Computed values

monoclinic NiTeO4 (#14) by HSE06 => V/N 11 Å³ per atom
Zr3GeN (Cmcm), neutral N vacancy, N-rich by r2SCAN => formation energy 4.5 eV
ZrTi2Ga5 (I4/mmm), (001) surface by r2SCAN => specific surface energy 1.6 J/m2
triclinic In2SeS5 (#1) by G₀W₀@r2SCAN (with r2SCAN's spin-orbit coupling added) => theoretical minimum direct band gap (G0W0+SOC) 2.77 eV, theoretical E_g,dir − E_g (G0W0+SOC) 0.00 eV
rhombohedral Hf2CN (#166) by PBEsol => bulk modulus B_0 266 GPa
monoclinic Cd2GaBi5 (#8), (20-1) surface plane by r2SCAN+rVV10 => specific surface energy 0.4 J/m2
stannite Cu2ZnSiTe4 by an optimally tuned hybrid with spin-orbit coupling => theoretical band gap 0.9 eV; vs observed: band gap = 1.47 eV (stannite, 300 K, direct)
tetragonal Ti2Co5GaB2 (#127), (210) surface plane by r2SCAN => specific surface energy 2.7 J/m2
orthorhombic HfTa2Si6 (#21), (100) surface plane by r2SCAN => electron work function 4.1 eV
monoclinic CuPdSe2 (#12) by r2SCAN => density ρ 6.80 g/cc, decomposition energy (negative if stable) 101 meV/atom, cohesion energy 3.46 eV per atom, DOS at the Fermi level 0.21 per eV per atom
B3 magnesium telluride, (110) surface plane by HSE06, as a correction to r2SCAN => HSE06 ionisation potential (IP) 6.36 eV, electron affinity (EA) from the HSE06 hybrid functional 3.09 eV
BaNi3As2 (C2/m) by r2SCAN => E_f -0.6 eV per atom
Ruddlesden–Popper Sr3Ti2O7 (I4/mmm) by r2SCAN => density ρ 5.05 g/cc, decomposition energy (negative if stable) -2 meV/atom, cohesion energy 6.28 eV per atom
orthorhombic LiCoN (#51), (100) surface plane by r2SCAN => specific surface energy 0.6 J/m2
InAsO3 (Pnma) by DD-RSH-CAM with spin-orbit coupling => theoretical excess of the smallest direct bandgap over the fundamental bandgap at the DD-RSH-CAM level 0.17 eV
rhombohedral GaSn2Bi (#160), (01-18) surface plane by r2SCAN+rVV10 => specific surface energy 0.7 J/m2